Simulation summary

CTe₂ in Pbcn, +1.6% equibiaxial strain in (001) by HSE06+D3 => computed smallest direct gap 1.721 eV, hole mass (harmonic mean over directions) 0.537 m_e, energy relative to the unstrained cell 0.386 meV/atom, mean in-plane stress, positive in tension 0.103 GPa
Ba3SrGe2O6 in P-3m1 by HSE06 => computed smallest direct gap 3.225 eV
B2Al5As4P3 in R3m by r2SCAN => density 3.371 g/cm³, mean distance to the nearest neighbour 2.240 Å, lattice constant a 3.778 Å, lattice constant c 65.65 Å, mean distance from the P site to its 4 nearest neighbours 2.262 Å
CaAuZn₃ in I4mm by HSE06 => density of states within about 0.2 eV of the Fermi level 0.398 states/eV per atom
HfTiVTe₆ in P3m1, +0.8% equibiaxial strain in (0001) by r2SCAN+D3(BJ) => volume 28 Å³/atom
Co₂CuIn₄ in C2/m by r2SCAN => density of states within about 0.2 eV of the Fermi level 0.457 states/eV per atom, spin polarisation near the Fermi level -28.97 %, largest spin moment on one atom 1.665 μB
C6H2B2Cl2O4 in P-1, at 4 GPa by HSE06+D3 => computed band gap 4.1 eV
Ni₃Au₂Zn₃ in P-4m2, under uniaxial strain of +1.5% in the [001] direction by r2SCAN => density of states within about 0.2 eV of the Fermi level 0.393 states/eV per atom, energy relative to the unstrained cell 0.934 meV/atom, uniaxial stress, positive in tension 1.508 GPa
Ge₂Ga₂Te₅ in P-3m1, +1% equibiaxial strain in (0001) by optB88-vdW => computed band gap 0.0 eV
AlB₂N₂P in P3m1, at 6 GPa by r2SCAN => volume 9 Å³/atom
TiIrCoCu in F-43m by r2SCAN+rVV10 (remark: doubtful: it includes the strain energy of another functional's geometry) => formation energy -0.3 eV/atom
Fe₄Al in I4/m by PBEsol+DMFT => largest lasting moment of a d shell in the paramagnet 1.285 μB, largest instantaneous moment of a d shell 2.127 μB, mass enhancement of the quasiparticles 3.099
Fr₂AgBr₆ in Fm-3m by mBEEF (remark: doubtful: it includes the strain energy of another functional's geometry) => formation energy -1.0 eV/atom
PbS in Cmcm, at 6 GPa by rev-vdW-DF2 (remark: doubtful) => extinction coefficient at 589 nm 1.646
Y₂CuZn₄Ga₃ in P-4m2, -2% equibiaxial strain in (100) by SevenNet-0 (machine-learned potential) => energy relative to the unstrained cell 2.945 meV/atom, mean in-plane stress, positive in tension -1.355 GPa
MoPt2Se6 in C2/m by r2SCAN+rVV10 => computed band gap 0.0 eV